Calculated properties

Au₄In₄Sn₃Bi (space group No. 6); PBEsol; formation energy: -0.15 eV atom⁻¹
TaNi₂Al₂Ge (space group No. 139); r²SCAN; formation energy: -0.39 eV atom⁻¹
CsSrCl₃ (space group No. 127); TPSS; formation energy: -2.37 eV atom⁻¹
BeSiP₂ (space group No. 122); r²SCAN; formation energy: -0.45 eV atom⁻¹